Simulation summary

We ran transition-state theory on optB88-vdW//r2SCAN+rVV10 on the reaction Mo(C6H6)2 → C12H11Mo* + H* (by C-H scission, on the surface's metal atoms) at a full inhibitor layer of aniline (bound by aniline → C6H6N* + ½ H2; 4.5 per nm²), less one molecule per cell, on bare TiN(100) slab (10 Pa gas pressure, 1.78 nm² cell) (remark: not checked against measurements; a structure isn't fully relaxed; other bonds change too; with estimated vibrations) and found that its log10 of the reactive sticking coefficient at 250 °C is -5.2. When an O atom (bonded to 2 Ga; to 3 Ga and 1 Zn without the defect; 3.93 Å from the defect) at an O vacancy (charge +2; the missing O was bonded to 3 Ga; nearest metals Ga at 2.0 Å, Ga at 2.1 Å, Ga at 2.2 Å, Zn at 2.7 Å and Zn at 3.1 Å) in a-InGaZnO (In:Ga:Zn = 1:2:1) is calculated with HSE06 on r2SCAN geometries (remark: such values missed their lab check; a learned potential made the glass), the ¹⁷O C_Q is -4.43 MHz. We ran PBEsol on HSE06 geometries on Si on Ga's site next to a vacancy of Ga in wurtzite GaN in P63mc (charge -1, spin 1/2, about C1 symmetry, nucleus: Si with 4 N at 1.69 to 1.81 Å, part of the defect, 5.15 Å from the atom with the most spin) and found that its site spin magnetisation (Voronoi-cell integration) is 0.000 electrons. When the reaction [C5H14NSi]* + InMe3 → Me* + [C5H14NSi]InMe2* (InMe3 = trimethylindium) at a full inhibitor layer of (dimethylamino)trimethylsilane (bound by SiMe3(NMe2) → SiC5H14N* + ½ H2; 2.0 per nm²) on bare (110) face of molybdenum (cell footprint 1.54 nm²) is calculated with optB88-vdW//r2SCAN+rVV10 (remark: not checked against measurements; from a constrained structure, not a true saddle), the TS energy relative to separated reactants is 0.32 eV and the activation energy from the adsorbed state is 0.86 eV. We ran r2SCAN on r2SCAN+rVV10 geometries on a C atom (in C5H9O2; bonded to H and 2 C) of reacted acetylacetone (enol) (turned into C5H9O2 (with H from the slab, on Si)) on Si(110), with one H on each top Si atom (coverage 0.80 per nm²) (remark: other products may be lower) and found that its net Bader charge of the carbon atom in the ground state is 0.12 e, its final-state Bader charge of C, including the core-hole charge is -1.22 e and its screening electrons gained by the adsorbate with the core hole (Bader count, which overstates charge transfer) is 0.12. We ran LAK on r2SCAN geometries on an O atom (bonded to 1 In and 2 Zn at 1.85 to 2.07 Å) in a-InGaZnO₄ at a low density of 4.75 g/cm³ (undefected host, quenched structure no. 3) (remark: such values missed their lab check; a learned potential made the glass) and found that its ¹⁷O C_Q is 4.51 MHz. We ran r2SCAN-D4//ωB97X-D3(BJ) on the gas-phase dissociation AlMe3(NMe3) → AlMe3 + NMe3 (remark: not checked against measurements) and found that its ΔE_diss(0 K) is 1.16 eV. When the reaction Hf(NMe2)4 → Hf(NMe2)3* + NMe2* (dissociative adsorption) on Rh(111) surface, no adsorbates or surface termination groups (cell cross-section 0.99 nm² parallel to the surface) is calculated with r2SCAN+rVV10 (remark: crowded by its periodic images; r2SCAN+rVV10's magnetism here may be an artefact), the Bader atomic charge Q(Rh) of the reacting atom in the transition-state structure is -0.18 e, the Bader atomic charge Q(Hf) of the reacting atom in the transition-state structure is 2.25 e and the Bader atomic charge Q(N) of the reacting atom in the transition-state structure is -1.07 e. We ran HSE06 on r2SCAN geometries on an In atom (bonded to 6 O; to 5 O without the defect; 3.78 Å from the defect) at interstitial H (charge +1; as a hydroxyl; nearest metals Ga at 2.4 Å, In at 2.6 Å, In at 2.7 Å, In at 3.0 Å and Ga at 3.3 Å) in amorphous In-Ga-Zn oxide (In:Ga:Zn = 2:2:1) (remark: such values missed their lab check, which had only other elements; a learned potential made the glass; includes a lasting rearrangement of the glass) and found that its ¹¹⁵In NQCC (C_Q) is -258 MHz. We ran PBE0-D3(BJ) on gaseous Ag(iPrCp) and found that its shortest Ag-C distance, centre to ligand is 2.156 Å, its longest silver-carbon distance from centre to ligand is 3.508 Å, its IAO partial charge of the central Ag atom is 0.47 e and its Bader charge of the central Ag atom is 0.34 e. When the reaction CH3CH(CH3)NCHCHNC(CH2)CH3* → CH3CH(CH3)NCHCHNC(CH)CH3* + H* on Al/Co-terminated CoAl(110) is calculated with optB88-vdW//rev-vdW-DF2 (remark: not checked against measurements), the reaction energy relative to isolated adsorbed species, without coadsorbate interactions is -0.26 eV. When Hf₀.₅Zr₀.₅O₂ in the polar orthorhombic Pca2_1 structure with Y replacing 12.5% and Ti replacing 6.25% of the cations, charge-balanced by vacancies on 3.12% of the O sites (fully relaxed, single Hf₁₃Zr₁₃Y₄Ti₂O₆₂ SQS) is calculated with r²SCAN (remark: not checked against measurements), the tr(ε∞)/3 is 4.81.